compound, space group, method, spin polarization near EF [%], max. atomic spin moment ms [μB]
GdSnO, No. 129, HISS, 6.70, 6.933